First-principles data

* gallium(III) arsenide, B_{Ga}–V_{As} center, Cs-symmetric defect, net charge +1: PBEsol at r²SCAN's lattice mean B–As distance over 3 neighbors of the defect B atom in a 64-site cell with one k-point 2.054 Å